First-principles data

| Crystal | Symmetry | Theory | Remark | Enthalpy of formation [eV atom⁻¹] | measured |
|---|---|---|---|---|---|
| CCl2N2Sr2 | C2/m | WC | doubtful: it includes the strain energy of another functional's geometry | -1.65 | - |
| Ag2Au2In | C2/m | r2SCAN | - | -0.13 | - |
| Mo3NbPd8 | C2/m | PBEsol | - | -0.23 | - |
| Zr2CoAl8 | P4/mmm | LDA | - | -0.53 | - |
| ordered Ga0.5In0.5S | R3m | MACE-MPA-0 (machine-learned potential) | - | -0.44 | - |
| Cd2Zn4S3Se3 | P3m1 | r2SCAN | - | -0.83 | - |
| O6RuSr2Ti | Fm-3m | r2SCAN | - | -2.77 | - |
| titanium monosulfide | P-6m2 | vdW-DF2 | - | -1.44 | TiS (NiAs type, P63/mmc): formation enthalpy -271.96 kJ/mol, or -1.4093 eV/atom (298 K) |
| N4Nb3Zr | I4/mmm | r2SCAN+SOC | - | -1.31 | - |
| normal spinel magnesium aluminate | - | r2SCAN | - | -3.32 | formation enthalpy -2300.3 kJ/mol, or -3.4059 eV/atom (spinel, 298 K) |
| GeIr2Zn | P4/mmm | SevenNet-0 (machine-learned potential) | - | -0.20 | - |
| GaO2PS | P4mm | r2SCAN+D3(BJ) | - | -0.90 | - |